Si(110), with one H on each top Si atom, after replacing 9.6 H per nm² by Cl, removal of one surface atom as SiCl2(g), 1.25 nm² cell
functional: RPBE//r2SCAN+rVV10
remark: not checked against measurements; an upper bound
ΔE_removal at the most favorable site found, with any ligands drawn from the surface: 1.18 eV

O/Cu(111) with 6.1 O atoms nm⁻² adsorbed on the originally clean surface, removal of one surface atom as Cu(g), surface unit cell of 0.66 nm²
functional: RPBE//r2SCAN+rVV10
remark: not checked against measurements; an upper bound
ΔE_removal at the most favorable site found, with any ligands drawn from the surface: 3.42 eV